Simulation summary

Calculations on Sr2SnPbBr8 in C2/m, #12 with r2SCAN meta-GGA (remark: doubtful: it includes the strain energy of another functional's geometry) yield an energy of mixing from SrSnBr4 and SrPbBr4 in the P2/m structure of 0.078 meV/atom.